Simulation summary

crystal, space group, functional, formation enthalpy [eV per atom]
Hf2Si3C5, Imm2, DFT (PBEsol), -0.17
Ti-Cr-Ru compound TiCrRu6, P4/mmm, HSE06 hybrid DFT, 0.08
ordered Sr0.5Ca0.5Cu, Fm-3m, HSE06 hybrid DFT, 0.03
ordered Nb2BSn0.5Ge0.5, P-6m2, r2SCAN meta-GGA, -0.53
Ti-Ru-Cu compound Ti2RuCu, Fm-3m, DFT-LDA, -0.36
lanthanum rhodium germanide La2RhGe, Amm2, optB88-vdW, -0.83
Ga2AlPN2, P3m1, DFT (PBEsol), -0.43
Ge5SSe4, I4/mmm, DFT (PBEsol), -0.24